Computed values

monoclinic ZrO2 (P21/c), Ti on Zr's site next to a vacancy of O, charge -1, spin 1/2, on the O site with 3 Zr at a mean 2.09 Å, about C1 symmetry, nucleus: Ti with 6 O at 2.04 to 2.40 Å, part of the defect and with the most spin; HSE06 hybrid DFT (remark: transition-metal guests' couplings missed their lab check; much of the isotropic part may be the PAW potential's error; the orbital term is left out, and may be large); isotropic HFCC of titanium-47: 24.3 MHz
adsorbate-free Ru (0001) facet, Si atom (bonded to 2 C and 2 Cl) of intact adsorbed SiMe2Cl2, 0.99 nm⁻² coverage; PBEsol ΔSCF on r2SCAN+rVV10 geometries (remark: not checked against measurements; at best metastable, as a reacted form is lower); core-level Si 2p3/2 binding-energy shift (relative to Si bonded to 2 C and 2 Cl in gaseous SiMe2Cl2, after adding the adsorbate-free surface's work function): -0.75 eV